Simulation summary

PET-OMat-S (machine-learned potential) predicts that CCrGaV in No. 164 has a bulk modulus of 163 GPa.